TPSS gives ScGa2AlN4 [#25] a direction-averaged hole mass mh (harmonic mean) of 1.386 m_e.

DFT (LDA) gives VFeCoZn [F-43m] a density of states N(E) averaged over approximately EF ± 0.2 eV of 0.306 states/eV per atom and an average Fermi velocity of 2.008 10⁵ m/s.

DFT-HSE06 gives Cd4MgZnSe5Te [#8] (-3% biaxial strain in the (001) plane) (remark: without LO-TO splitting) a highest optical phonon frequency at Γ of 312 cm^-1.

SevenNet-l3i5 (machine-learned potential) predicts that purple plague (AuAl2) [#225] (+1.2% biaxial strain in the (001) plane) has a lowest zone-centre optic mode frequency (negative when imaginary) of 187.4 cm^-1.

rSCAN gives LiN3 [#12] a mean atomic volume of 10.5 A^3/atom.

r2SCAN0 gives SrTiF6 [#166] a calculated energy gap of 7.75 eV.

DFT-r2SCAN predicts that NiAgIn4 [#123] (at 6 GPa) (remark: without LO-TO splitting) has a highest optical phonon frequency at Γ of 215 cm^-1.

Measurements on unstrained YCuO2 (phase not stated) find an optical gap of 3.5 eV. DFT-HSE06 predicts that 2H-YCuO2 [#194] (-0.5% biaxial strain in the (0001) plane) has a calculated energy gap of 3.96 eV.

DFT-HSE06 predicts that Y2Ru2Zn [#71] (+3.6% shear strain between [010] and [100]) has a density of states N(E) averaged over approximately EF ± 0.2 eV of 0.454 states/eV per atom, a strain energy of 3.514 meV/atom and a τ_shear of 1.564 GPa.

DFT-PBEsol predicts that InGaAl2Sb2As2 [#8] (+3.6% uniaxial strain along [010], other dimensions held) has a strain energy of 10.39 meV/atom and an axial stress under uniaxial loading (tensile positive) of 3.314 GPa.

DFT-r2SCAN predicts that LaAuZnP2 [#156] (on the lattice of LaAuZnAs2) has a density of states N(E) averaged over approximately EF ± 0.2 eV of 0.044 states/eV per atom.

DFT-PBEsol gives GeSi11 [#25] a direction-averaged hole mass mh (harmonic mean) of 0.210 m_e, a G_VRH of 61.00 GPa, a Hill-averaged Young's modulus of 149.8 GPa, a Voigt-Reuss-Hill Poisson ratio ν_VRH of 0.228 and a calculated Vickers hardness (empirical relation) of 9.211 GPa.

PET-OMat-S (machine-learned potential) predicts that TiTa3V2N6 [R32] (remark: without LO-TO splitting) has a highest optical phonon frequency at Γ of 660 cm^-1.

HISS+SOC predicts that PbSi2Ge3 [#156] has a density of states N(E) averaged over approximately EF ± 0.4 eV of 0.100 states/eV per atom.

DFT-r2SCAN gives InGaBAs3 [#8] (remark: without LO-TO splitting) a highest optical phonon frequency at Γ of 597 cm^-1.

GFN1-xTB (tight binding) predicts that Zr2S [P-3m1] (remark: without LO-TO splitting) has a highest optical phonon frequency at Γ of 160 cm^-1.

HISS predicts that ScHf2Pt3 [#123] has a density of states N(E) averaged over approximately EF ± 0.2 eV of 0.390 states/eV per atom.

DFT-HSE06 gives ZrTa2Mo [#123] an enthalpy of formation of -0.02 eV per atom.

DFT (LDA) gives NaBaSrO6I [#216] (remark: doubtful: the cell and its end members may not have kept one structure) a ΔE_mix vs. Fm-3m NaBa2O6I and Fm-3m NaSr2O6I of 6.278 meV/atom.

HSE06+BSE predicts that AlNbO4 [#13] has an Eb^exc of the direct-exciton ground state of 0.711 eV, a first bright exciton energy EX of 4.283 eV and an index of refraction at 589 nm (excitons included) of 2.290.

PET-OMat-S (machine-learned potential) predicts that Pb3MgS2Se2 [#160] (remark: without LO-TO splitting) has a highest optical phonon frequency at Γ of 257 cm^-1.

DFT-PBEsol predicts that Al3AsSb2 [#156] has a calculated energy gap of 0.39 eV.

HISS predicts that TiMo7 [P4/mmm] (remark: doubtful: the k-mesh, or the interpolation on it, may be too coarse) has a density of states N(E) averaged over approximately EF ± 0.2 eV of 0.359 states/eV per atom.

DFT-PBEsol gives RuCuAl4 [#166] a room-temperature resistivity of 15.5 μΩ·cm.